DFT results

r²SCAN gives Cu$_{2}$TiSTe$_{2}$ (C2/m) a mean distance from the Ti site to its 9 nearest neighbours of 2.793 Å. r²SCAN predicts that TiTaIr$_{2}$ (Pm) has a mean distance from the Ti site to its 9 nearest neighbours of 2.739 Å.